* C24H24N2O2 in P-1: r²SCAN+rVV10 energy separation between the two highest valence bands 0.79 eV
* Al5V6Zn in Immm: r2SCAN principal component of the electric field gradient at the zinc site -4.75 ×10²¹ V/m², EFG asymmetry parameter η at the Zn site 0.86, unsigned quadrupole coupling constant (QCC) of Zn 14.0 MHz, highest nuclear quadrupole resonance frequency of zinc 3.79 MHz
* BaTi3Bi4 in Fmmm: r²SCAN+rVV10 total DOS at the Fermi energy calculated with SOC 0.37 per eV per atom
* InNi4Tm in F-43m: r2SCAN R(450 nm) 46 %, R(550 nm) 49 %, R(633 nm) 60 %, R(650 nm) 63 %
* PdTbTl in P-62m: r2SCAN ε_1 at 633 nm 4.4, imaginary part of the dielectric function at 633 nm 19
* RbH2Cl in Pmmn: r²SCAN+rVV10 electron density-of-states effective mass 1.4 m₀, CB effective density of states at room temperature 4e+19 cm⁻³, ΔE to next CB 0.00 eV, hole effective mass 4.9 m₀, m*_DOS,h 8.8 m₀, effective valence band density of states (300 K) 6.5e+20 cm⁻³
* GaMg4Sr5 in P4/mmm: r2SCAN elastic modulus c11 35.1 GPa, elastic modulus c12 15.3 GPa, elastic modulus c13 18.3 GPa, elastic modulus c33 30.9 GPa, elastic modulus c44 24.3 GPa, elastic modulus c66 19.7 GPa
* Ba6Cu11F34 in P-1: HSE06 maximum absolute local magnetic moment on Cu (atomic-sphere integration) 0.82 Bohr magnetons
* Ga2Mg3PtY3 in P-62m: r2SCAN interband ε_2 at 0.5 eV 54, interband ε_2 at 0.75 eV 40, interband ε_2 at 1 eV 26, interband ε_2 at 1.25 eV 21, interband ε_2 at 1.5 eV 19, interband ε_2 at 2 eV 23
* Na2AcPaSe4 in P2/m: r²SCAN+rVV10 mean Na Bader volume 9.8 Å3, mean Ac Bader volume 25.4 Å3, mean Pa Bader volume 23.4 Å3, mean Se Bader volume 38.9 Å3
* NS2SeY4 in P2/m: r2SCAN small-sphere absorption in water over the 400–700 nm range 34 μm²/μm³, small-sphere absorption in water over the 700–1350 nm range 7.8 μm²/μm³
* Ga9Ir2Y3 in Immm: r2SCAN Y 4d orbital occupancy per atom 2.2, DOS-weighted average of E − E_F over occupied Y 4d states -2.96 eV, Ir 5d orbital occupancy per atom 8.1, DOS-weighted average of E − E_F over occupied Ir 5d states -3.06 eV, Ga 4s orbital occupancy per atom 1.0, DOS-weighted average of E − E_F over occupied Ga 4s states -7.52 eV
* Cs4Bi2CuCl12 in C2/m: r²SCAN+U+rVV10 average on-site plus induced spin moment μ_s per Cu 1 Bohr magnetons
* TbPdAl in P-62m: r2SCAN interband ε_2 at 0.5 eV 67, interband ε_2 at 0.75 eV 56, interband ε_2 at 1 eV 39, interband ε_2 at 1.25 eV 25, interband ε_2 at 1.5 eV 17, interband ε_2 at 2 eV 15
* Ca3Rh4Ge4 in I-43m: r2SCAN plasma frequency 2.61 eV, RMS Fermi velocity 3.57 ×10⁵ m/s, ρ_0λ product 27.7 ×10⁻¹⁶ Ω m²
* AuNVZr2 in P4/mmm: r2SCAN elastic modulus c11 350 GPa, elastic modulus c12 84.2 GPa, elastic modulus c13 105 GPa, elastic modulus c33 288 GPa, elastic modulus c44 94.0 GPa, elastic modulus c66 74.4 GPa
* Au8Bi3Ca in R3m: r2SCAN interband ε_2 at 3 eV 17, interband ε_2 at 5 eV 6.8
* B2Fe2Sc in I4/mmm: r2SCAN electronic DOS at the Fermi energy 0.36 per eV per atom
* CeCl2N2Sr2 in I4/mmm: r2SCAN hole effective mass m_h* in the (001) plane 0.77 m₀
* PbCu2(TeO3)2Cl2 in P21: r2SCAN band-gap shift per unit pressure -43.8 meV/GPa, computed dE_g/d ln V 2.04 eV, computed rate of change of the minimum vertical gap with the natural logarithm of volume 1.61 eV, normalized volume derivative of the magnetic moment, (V/M)(dM/dV) 0.11, bulk modulus of elasticity 46.5 GPa
* GeInSr2 in P2_1/m: r2SCAN interband ε_2 at 0.5 eV 3.5, interband ε_2 at 0.75 eV 5.7, interband ε_2 at 1 eV 7.7, interband ε_2 at 1.25 eV 13, interband ε_2 at 1.5 eV 12, interband ε_2 at 2 eV 18
* GeRb2Se3 in C2/m: r²SCAN+rVV10 shifted to the HSE06 gap computed optical absorption onset relative to E_g 0.37 eV, lowest photon energy with direct absorption coefficient α_dir ≥ 10 μm⁻¹ 3.45 eV, α_direct at λ = 589 nm 0.00 per μm, ideal solar cell efficiency for a 0.5 μm thick absorber with direct absorption only 5.8 %
* Au2P7 in C2/m: r2SCAN bulk modulus 70 GPa
* CsYbSe2 in P63/mmc: r²SCAN+rVV10 Cs 5p orbital occupancy per atom 5.9, DOS-weighted average of E − E_F over occupied Cs 5p states -8.41 eV, Yb 5d orbital occupancy per atom 1.9, Yb 4f orbital occupancy per atom 13.3, DOS-weighted average of E − E_F over occupied Yb 4f states -1.53 eV, Se 4p orbital occupancy per atom 4.8
* Ir2La3Y in C2/m, recoil-free γ-ray resonance absorption by iridium-193: r2SCAN average isomer shift relative to Ir metal 3.24 mm/s
* C13H11NO3S in P-1: r²SCAN+rVV10 shifted to the HSE06 gap 589 nm refractive index along an indicatrix axis inclined at 31° to b 1.73, RI at 589 nm (27° from the c axis) 1.94, real part of the refractive index at 589 nm with the electric field 44° off the a axis 2.27
* PdCu2AgAu in C2/m: r2SCAN small-sphere absorption in water over the 400–700 nm range 24 μm²/μm³, small-sphere absorption in water over the 700–1350 nm range 4.7 μm²/μm³
* Li2CeCoH8 in P-3m1: r2SCAN ab-plane effective electron mass 0.93 m₀, electron effective mass along c 0.60 m₀
* Hf2MgZr2 in C2/c: r2SCAN mean interband ε″ (800–2500 nm) 47
* BrCl6MoRb2 in P1: r²SCAN+U+rVV10 effective mass of electrons at an angle of 11° to the normal of the ab plane 6.3 m₀, m_e* at 8° from [1−10] 24 m₀, m_e* at 17° from [110] 49 m₀
* C7H12Cl3NO4 in P-1: r²SCAN+rVV10 m_h* at 24° from [110] 5.0 m₀, m_h* at 15° from [1−10] 20 m₀
* GaMg4Pd in C2/c: r2SCAN volume 20.3 Å³ per atom